Calculated properties

DFT (r2SCAN) gives a silicon atom occupying a hafnium lattice site paired with a tantalum atom occupying a hafnium lattice site in orthorhombic HfO<sub>2</sub> (hafnium(IV) oxide) (Pca2<sub>1</sub>) (remark: the host may rearrange around Si_Hf–Ta_Hf(+3)) a trap level E<sub>t</sub> − E<sub>v</sub> (3+/2+) of -0.28 eV.

hybrid DFT (HSE06) gives an iodine atom occupying a tellurium lattice site in α-gallium germanium telluride (remark: further charges may be stable) a trap level E<sub>t</sub> − E<sub>v</sub> (+/-) of 0.85 eV and a trap depth E<sub>c</sub> − E<sub>t</sub> (+/-) of 0.04 eV.